Computed values

titanium cobalt silicide Ti3CoSi2 [Pnnm, #58] / AM05 (remark: doubtful: it includes the strain energy of another functional's geometry) / energy of formation -0.78 eV per atom
TeP2O6F2 [P-3] / r2SCAN+rVV10 / energy of formation -2.14 eV per atom
Ba2N2F [C2/c, #15] / vdW-DF-C09 (remark: doubtful: it includes the strain energy of another functional's geometry) / energy of formation -1.94 eV per atom
Fe-Co-Ni compound Fe12Co3Ni [Pm-3m, #221] / r²SCAN / energy of formation -0.11 eV per atom